Computed values

Calculations on Al substituting for Pd (11-fold site) in Pd2Si (P-62m) (5.56% Al) with r²SCAN yield a density of states N(E) averaged over approximately EF ± 0.4 eV of 0.195 states/eV per atom. With PBEsol, we obtain for a neutral oxygen-site vacancy (V_O) in Zr6C3O2 (#12) (supercell size: 33 atoms) a density of states N(E) averaged over approximately EF ± 0.4 eV of 0.326 states/eV per atom. Calculations on the neutral molybdenum self-interstitial (Mo_i) in SnMo2Se6 (#8) (supercell size: 27 atoms) with LDA (remark: doubtful: the average over energy may be far from the value at the Fermi level itself, and can even change the other way) yield a density of states N(E) averaged over approximately EF ± 0.4 eV of 0.226 states/eV per atom. Calculations on ScGe2 (#11) with optPBE-vdW yield a density of states N(E) averaged over approximately EF ± 0.4 eV of 0.441 states/eV per atom. With r2SCAN+D3(BJ), we obtain for TaSn2TiSe8 (#12) a density of states N(E) averaged over approximately EF ± 0.4 eV of 0.317 states/eV per atom. With HSE06, we obtain for neutral interstitial hydrogen (H_i) in ZrSb (#63) (supercell size: 36 atoms) a density of states N(E) averaged over approximately EF ± 0.4 eV of 0.416 states/eV per atom. Calculations on an iodine atom occupying a tellurium lattice site (I_Te) in ordered HfSe1.5Te0.5 (#12) (1 out of 4) with r²SCAN yield a density of states N(E) averaged over approximately EF ± 0.4 eV of 0.244 states/eV per atom. Calculations on a manganese atom occupying a nickel lattice site (Mn_Ni) in NiFeSe4 (#12) (1 out of 6) with r2SCAN+rVV10 yield a density of states N(E) averaged over approximately EF ± 0.4 eV of 0.530 states/eV per atom, a spin polarization around the Fermi energy of -10.23 %, a net spin magnetic moment per cell of 16.47 Bohr magnetons and a largest atomic spin magnetic moment of 3.280 Bohr magnetons. With PBEsol, we obtain for a hafnium atom occupying a vanadium lattice site (Hf_V) (12-fold site) in V5Se4 (#87) (1 out of 15) a density of states N(E) averaged over approximately EF ± 0.4 eV of 0.719 states/eV per atom. With r²SCAN, we obtain for a silicon atom occupying a germanium lattice site (Si_Ge) in In4BaGe2 (#136) (1 out of 8) a density of states N(E) averaged over approximately EF ± 0.4 eV of 0.446 states/eV per atom. With optB88-vdW, we obtain for Bi3CuLa5 (#193) a density of states N(E) averaged over approximately EF ± 0.4 eV of 0.968 states/eV per atom. With r²SCAN, we obtain for CuNi2Hf (#139) a density of states N(E) averaged over approximately EF ± 0.4 eV of 0.389 states/eV per atom.